Simulation summary

- Si(110), with one H on each top Si atom, etch step (*Si)(*SiH)2Si• + XeF2(g) → (*Si)(*SiH)2SiF + XeF(g) (the dangling bond taking F from XeF2), 1.25 nm² cell: r2SCAN+rVV10 (remark: other bonds change too) zero-point correction ΔE_ZPE to the energy of reaction from isolated reactants to isolated products 0.00 eV